First-principles data

According to r2SCAN+rVV10, a surface Ru atom (bonded to 6 Al and 4 Ru, and to O and C of the adsorbate; 0.1 Å above the adsorbate-free surface's top heavy atom; one of 3 alike) beside intact adsorbed tricarbonyl(1,3-cyclohexadiene)ruthenium on bare RuAl(110) (coverage 1.00 per nm²) has a min. Ru-Al bond distance of 2.57 angstrom, a longest Ru–Al bond length of 2.66 angstrom, a min. Ru-Ru bond distance of 2.92 angstrom, a length of the longest ruthenium–ruthenium bond of 3.04 angstrom, a surface–adsorbate Ru–O bond length of 2.19 angstrom and a surface–adsorbate Ru–C bond length of 2.20 angstrom.